Simulation summary

formula, space group, functional, calculated bandgap minus the depth of the self-trapped hole (STH) level [eV]
K3NbS4, "Pnma, no. 62", "derived from HSE06, and from the study of self-trapping (r2SCAN+rVV10, with the carrier's self-interaction removed)", 2.53
Rb3NbSe4, Pnma, "derived from HSE06, and from the study of self-trapping (r2SCAN+rVV10, with the carrier's self-interaction removed)", 2.47
PaOBr3, "C2/m, no. 12", "derived from HSE06, and from the study of self-trapping (r2SCAN+rVV10, with the carrier's self-interaction removed)", 1.73
K2ZnSe2, "Ibam, no. 72", "derived from HSE06, and from the study of self-trapping (r2SCAN, with the carrier's self-interaction removed)", 2.33
K3TaSe4, Pnma, "derived from HSE06, and from the study of self-trapping (r2SCAN+rVV10, with the carrier's self-interaction removed)", 2.60
Li3AlH6, R-3, "derived from HSE06, and from the study of self-trapping (r2SCAN, with the carrier's self-interaction removed)", 3.77
Ce2ThO6, Immm, "derived from HSE06, and from the study of self-trapping (r2SCAN, with the carrier's self-interaction removed)", 2.76
Ba2Mg(BO3)2, "R-3m, no. 166", "derived from HSE06, and from the study of self-trapping (r2SCAN, with the carrier's self-interaction removed)", 5.05
Ra3Sb2O8, "R-3m, no. 166", "derived from HSE06, and from the study of self-trapping (r2SCAN, with the carrier's self-interaction removed)", 1.68
RbPbCl3, "Pnma, no. 62", "derived from HSE06, and from the study of self-trapping (r2SCAN+rVV10, with the carrier's self-interaction removed)", 2.53
NaBa3TaO6, R-3c, "derived from HSE06, and from the study of self-trapping (r2SCAN, with the carrier's self-interaction removed)", 3.01
Ba4ZrO6, "R-3c, no. 167", "derived from HSE06, and from the study of self-trapping (r2SCAN, with the carrier's self-interaction removed)", 3.21
ScOBr, "Pmmn, no. 59", "derived from HSE06, and from the study of self-trapping (r2SCAN+rVV10, with the carrier's self-interaction removed)", 3.18
Na3ScBr6, "P-31c, no. 163", "derived from HSE06, and from the study of self-trapping (r2SCAN+rVV10, with the carrier's self-interaction removed)", 2.43